Within HSE12s, Zr10ZnCdPb6 (P-31m) (remark: doubtful: it includes the strain energy of another functional's geometry) is found to have an energy of mixing from Zr5CdPb3 and Zr5ZnPb3 in the P63/mcm structure of 3.575 meV/atom.